Computed values

compound & space group & functional & result \\
\hline
Fr2HgPo2 & C2/m & r2SCAN shifted to the HSE06 gap + SOC & calculated offset of the absorption onset above the band gap 0.42 eV; direct absorption edge (α = 10 μm⁻¹) 2.16 eV; direct contribution to the absorption coefficient at 589 nm 6.9 per μm; photovoltaic efficiency limit of a 0.5 μm film from direct optical transitions 20.4 % \\
BiGa$_{2}$InS$_{6}$ & C2/c, monoclinic & r2SCAN + SOC & r2SCAN gap with SOC 1.64 eV \\